DFT results

CuNi3 (#44), (100) face, 6.1 Å film by hybrid DFT (HSE06) (remark: doubtful: it includes the strain energy of another functional's geometry) → surface energy 1.4 J/m²